First-principles data

Crystal & Symmetry & Method & Remark & net spin moment [μB per atom] \\
\hline
Dy-Pt-In compound DyPt4In & F-43m & PBE & 4f moments left out & 0.00 \\